First-principles data

* La3Ru2Ga4 [C2/m]: r2SCAN meta-GGA La 5d orbital occupancy per atom 2.1, occupied La 5d band centre relative to E$_{F}$ -2.24 eV, La 4f orbital occupancy per atom 0.2, occupied La 4f band centre relative to E$_{F}$ -1.38 eV, Ru 4d orbital occupancy per atom 7.4, occupied Ru 4d band centre relative to E$_{F}$ -1.94 eV
* AgBiOSe [Pca21]: r2SCAN meta-GGA Ag 4d orbital occupancy per atom 9.8, centre of gravity of the occupied Ag 4d states with respect to the top of the valence band -3.78 eV, Bi 6s orbital occupancy per atom 1.8, centre of gravity of the occupied Bi 6s states with respect to the top of the valence band -9.70 eV, Bi 6p orbital occupancy per atom 1.5, centre of gravity of the occupied Bi 6p states with respect to the top of the valence band -4.33 eV
* MgCrB4 [I-4m2]: r2SCAN meta-GGA Cr 3d orbital occupancy per atom 5.1, occupied Cr 3d band centre relative to E$_{F}$ -2.53 eV, B 2p orbital occupancy per atom 2.7, occupied B 2p band centre relative to E$_{F}$ -4.98 eV
* triclinic ordered AuBr$_{1.5}$Cl$_{0.5}$ [P$\bar{1}$]: r²SCAN+rVV10 Au 5d orbital occupancy per atom 9.4, centre of gravity of the occupied Au 5d states with respect to the top of the valence band -3.52 eV, Br 4p orbital occupancy per atom 5.2, centre of gravity of the occupied Br 4p states with respect to the top of the valence band -3.01 eV, Cl 3p orbital occupancy per atom 5.4, centre of gravity of the occupied Cl 3p states with respect to the top of the valence band -2.64 eV
* orthorhombic Rb$_{2}$AuSb [Cmcm]: r²SCAN+rVV10 Sb 5p orbital occupancy per atom 4.4, centre of gravity of the occupied Sb 5p states with respect to the top of the valence band -1.37 eV
* trigonal Rb$_{3}$RuO$_{5}$ [P3$_{1}$21]: r2SCAN meta-GGA Rb 4p orbital occupancy per atom 5.9, centre of gravity of the occupied Rb 4p states with respect to the top of the valence band -10.36 eV, Ru 4d orbital occupancy per atom 5.3, centre of gravity of the occupied Ru 4d states with respect to the top of the valence band -5.99 eV, O 2p orbital occupancy per atom 4.9, centre of gravity of the occupied O 2p states with respect to the top of the valence band -2.94 eV
* monoclinic Yb$_{2}$Te$_{4}$O$_{11}$ [C2/c]: r2SCAN meta-GGA Te 5p orbital occupancy per atom 1.9, centre of gravity of the occupied Te 5p states with respect to the top of the valence band -4.38 eV, O 2p orbital occupancy per atom 5.0, centre of gravity of the occupied O 2p states with respect to the top of the valence band -2.76 eV
* triclinic UNpGa [P$\bar{1}$]: r2SCAN meta-GGA Np 5f orbital occupancy per atom 4.2, occupied Np 5f band centre relative to E$_{F}$ -1.06 eV, Ga 4s orbital occupancy per atom 0.9, occupied Ga 4s band centre relative to E$_{F}$ -6.42 eV, Ga 4p orbital occupancy per atom 1.7, occupied Ga 4p band centre relative to E$_{F}$ -2.18 eV
* Cr2S2BrCl [Pmm2]: r²SCAN+rVV10 Cr 3d orbital occupancy per atom 4.6, centre of gravity of the occupied Cr 3d states with respect to the top of the valence band -2.26 eV, S 3p orbital occupancy per atom 4.6, centre of gravity of the occupied S 3p states with respect to the top of the valence band -3.10 eV, Br 4p orbital occupancy per atom 5.3, centre of gravity of the occupied Br 4p states with respect to the top of the valence band -2.57 eV
* orthorhombic Y$_{2}$AgGe [Amm2]: r2SCAN meta-GGA Ge 4p orbital occupancy per atom 3.4, occupied Ge 4p band centre relative to E$_{F}$ -2.13 eV
* Bi2SeS2 [Immm]: r²SCAN+rVV10 Bi 6s orbital occupancy per atom 2.0, centre of gravity of the occupied Bi 6s states with respect to the top of the valence band -10.23 eV, Bi 6p orbital occupancy per atom 2.2, Se 4p orbital occupancy per atom 4.7, centre of gravity of the occupied Se 4p states with respect to the top of the valence band -1.74 eV, S 3p orbital occupancy per atom 4.7
* hexagonal Zr [P6$_{3}$/mmc]: r2SCAN meta-GGA Zr 4d orbital occupancy per atom 3.1, occupied Zr 4d band centre relative to E$_{F}$ -1.45 eV